DFT results

tetragonal hafnium titanate (#119) by hybrid DFT (HSE06) → crystal density 6.399 g/cm³, average nearest-neighbour interatomic distance 1.974 Å, length of lattice vector a 3.871 Å; vs measured: HfTiO4 (Pbcn): density = 7.21 g/cm³